First-principles data

Task: estimate the a mean-field microkinetic model on rev-vdW-DF2 (worse than guessing on published processes) result for thermal-mode ALD of TaSi2, step 1 TaBr5, step 2 Si2Cl6, step 3 H2, on the Si-terminated TaSi2(10-12) growth surface (doses: 10 Pa for 2 s then 100 Pa for 10 s then 100 Pa for 10 s, with 5 s purges) (remark: this model missed its lab check; some by-products' volatility is assumed; no growth of TaSi2; that may be false, as this functional puts deposition too far uphill; not yet steady).
Answer: net GPC (Si, 100 °C) 0.0052 atoms/nm², net GPC (Ta, 100 °C) 0.00 atoms/nm², net GPC (Si, 200 °C) -0.029 atoms/nm² and net GPC (Ta, 200 °C) 0.00 atoms/nm²